r2SCAN-D4//ωB97X-D3(BJ) predicts that the gas-phase reaction Ru(tmm)(CO)2 + HOSiH2OSiH2OH → RuH(OSiH2OSiH2OH)(tmm)(CO)2 (second reactant: a molecular model of a pair of neighbouring silanols; surface modeled: silica; tmm: trimethylenemethane) (remark: not checked against measurements; the saddle lies below the product; a proton relay through the neighboring OH wasn't searched, and can be far lower) has an activation enthalpy at 298 K (from separated reactants, singlet path) of 51.9 kJ/mol.
r2SCAN-D4/SMD//B3LYP-D4 predicts that the aqueous oxidation of the Ge-Ge bond of GeH(GeH3)(SiH3)-GeH3 (a cluster model of SiGe) by HO2⁻ (3 further explicit waters, etchant at 1 mol/L, one-step oxidation) (remark: this method missed its lab check) has a Gibbs energy of the reactant complex relative to the separated reactants (25 °C) of 16.6 kJ/mol, a Gibbs energy of the transition state relative to the separated reactants (2 Ge-O bonds form, Ge-Ge breaks and O-O breaks, 25 °C) of 78.5 kJ/mol and a Gibbs energy of the product complex relative to the separated reactants (25 °C) of -310.3 kJ/mol.
r2SCAN with spin–orbit coupling predicts that maslovite (BiPtTe) (r2SCAN structure) (remark: without dispersion, so weakly bound layers or chains may lie too far apart) has a mean Fermi velocity of 5.37 ×10⁵ m/s.
LC-ωPBE + transition-state theory with a kT/h prefactor gives a Si dangling bond (backed by two Si and one Ge, a model of the Pb1 centre) near the interface of SiO2/Si0.75Ge0.25(001) interface with the Si0.75Ge0.25 strained to Si (1.0 Å into the Si0.75Ge0.25 from interface 1, total charge 0, reaction: Si• + H2O → Si-OH + H) (remark: one path at one site in one model; the released atom ends up bonded, not free; not checked against measurements) a log10 of the zero-point-corrected forward rate per second (at 125 °C) of -10.7, a log10 of the zero-point-corrected forward rate per second (at 400 °C) of -0.8, a log10 of the zero-point-corrected reverse rate per second (at 125 °C) of -12.1 and a log10 of the zero-point-corrected reverse rate per second (at 400 °C) of -1.6.